DFT results

| Compound | Space group | Case | Method | Remark | Highest zone-center phonon frequency [cm-1] |
|---|---|---|---|---|---|
| Li2AuGa | F-43m, No. 216 | pressure: 15 GPa | DFT (r2SCAN) | without LO-TO splitting | 476 |